First-principles data

At the HSE12s level, the (100) surface plane of Cr1 Na2 O4 (I-42m) (5.5 Å film) shows a calculated bandgap energy of 5.0 eV.